Calculated properties

r2SCAN on r2SCAN+rVV10 geometries run on a free-standing (100) film of 6 cation layers cut from non-polar orthorhombic (Pbcn) ZrO2, indexed on a 5.0 × 5.6 × 5.2 Å cell, at -1.5% biaxial strain, bare (remark: not checked against measurements) finished: energy of the corresponding bulk at the same strain with respect to unstrained monoclinic (P21/c) bulk = 134.7 meV per cation
r2SCAN+rVV10 run on freestanding (110)-oriented tetragonal HfO2 (P42/nmc) thin film with a thickness of 6 cation layers, indexed on a 3.6 × 3.6 × 5.2 Å cell, at +3% biaxial strain, bare, held to its symmetry (remark: not checked against measurements) finished: energy of the corresponding bulk at the same strain with respect to unstrained monoclinic (P21/c) bulk = 204.8 meV per cation
r2SCAN on r2SCAN+rVV10 geometries run on unsupported 6-cation-layer (001) slab cleaved from ferroelectric o-Hf0.5Zr0.5O2 (Pca21), polar axis c, Hf and Zr in alternate planes, at +3% biaxial strain, with 1 × (OH⁻ added on the positive face and H⁺ added on the negative face) per 28 Å² cell (remark: not checked against measurements) finished: energy of the corresponding bulk at the same strain with respect to unstrained monoclinic (P21/c) bulk = 121.7 meV per cation